First-principles data

Task: estimate the r²SCAN result for wolframite-type ScTaO4 (P2/c).
Answer: formation energy -3.5 eV per atom

Task: estimate the HSE result for BaCaTe4 (P4/nbm).
Answer: calculated least direct gap 1.55 eV

Q: What does r²SCAN give for Mn2Pd3 (I4/mmm)?
A: The shear modulus is 63 GPa and the Young's modulus is 166 GPa.

Q: What does r²SCAN give for a Pt2HfSi(132) slab (Cmcm)?
A: The work function is 4.3 eV.

Q: What does GGA-PBEsol give for TiCo7 (Fm-3m)?
A: The largest atomic moment is 1.50 μB, the magnetisation is 1.14 T, the size of the spin polarisation at Fermi level is 53 % and the lead of parallel spins over the best other order is 35 meV per magnetic atom.

Q: What does AFQMC on cohesion (against r2SCAN) give for Li5PS (P63/mmc)?
A: The correction by AFQMC to the cohesive energy is 0.05 eV per atom.

Q: What does r²SCAN give for the (130) surface of Na2ZnSi2O6 (Fdd2) (remark: perhaps lowered by a distortion)?
A: The surface energy is 1.2 J/m².

Q: What does r2SCAN+rVV10 give for Ruddlesden-Popper Ba3Zr2S7 (I4/mmm)?
A: The formation energy is -2.2 eV per atom.